formula & case & theory & remark & result \\
\hline
clean Si(111)-2×2 with adatoms & reaction Ga(CH3)3(g) → Ga(CH3)2* + CH3* (dissociative adsorption; Ga(CH3)2 goes to the Si rest atom and CH3 to the Si adatom) at an adatom and the nearest rest atom (bare Si and bare Si), simulation cell of area 1.54 nm² & r²SCAN+rVV10 & its k-points omit Γ, so the gap may be too wide & calculated gap of the thin slab with its surface states (before the step) 0.79 eV; calculated gap of the thin slab with its surface states (at the transition state) 0.77 eV; calculated gap of the thin slab with its surface states (with the products adsorbed) 0.70 eV \\
clean Si(001)-2×1, calculated in a cell of four dimers & neutral Ge atom on Si's site, simulation cell of area 1.18 nm² & HSE06-D3(BJ)//r²SCAN+rVV10 & its k-points omit Γ, so the gap may be too wide & calculated gap of the thin slab with its surface states (with Ge in the sixth atomic layer) 0.80 eV; highest occupied level of the slab (with Ge in the sixth atomic layer, relative to vacuum) -5.48 eV; lowest unoccupied level of the slab (with Ge in the sixth atomic layer, relative to vacuum) -4.68 eV; calculated gap of the thin slab with its surface states (with Ge in the ninth atomic layer) 0.80 eV; highest occupied level of the slab (with Ge in the ninth atomic layer, relative to vacuum) -5.48 eV; lowest unoccupied level of the slab (with Ge in the ninth atomic layer, relative to vacuum) -4.68 eV \\
amorphous SiO$_2$ functionalized with Si-CH$_3$ at 4.1 groups per nm² & etch step (*O)3Si(CH3) + H2O(g) → (*O)2Si(CH3)(OH) + *OH (H2O breaking the Si-O back bond), initial coordination shell of the reacting Si: 3 O at 1.61, 1.64 and 1.66 Å plus 1 C at 1.84 Å, scissile bond 1.66 Å, supercell area 1.45 nm² & HSE06-D3(BJ)//r²SCAN+rVV10 & one patch of a glass that a learned potential made; one site of one small amorphous model & calculated gap of the thin slab with its surface states (before the step) 6.96 eV; highest occupied level of the slab (before the step, relative to vacuum) -7.94 eV; lowest unoccupied level of the slab (before the step, relative to vacuum) -0.98 eV; calculated gap of the thin slab with its surface states (at the transition state) 6.81 eV \\
hydrogen-terminated germanium (111) with one Ge-H bond per top-layer atom & etch step F2(g) → F (on the site's neighbour Ge and a further Ge) + F (on the site's own Ge), with the surface's Ge-Ge parted (the first reaction of F2 near the Ge-Ge back bond of (*Ge)3GeF), in-plane cell area of 1.25 nm² & HSE06-D3(BJ)//r²SCAN+rVV10 & its k-points omit Γ, so the gap may be too wide & calculated gap of the thin slab with its surface states (before the step) 1.81 eV; highest occupied level of the slab (before the step, relative to vacuum) -5.18 eV; lowest unoccupied level of the slab (before the step, relative to vacuum) -3.36 eV; calculated gap of the thin slab with its surface states (with the products adsorbed) 1.83 eV \\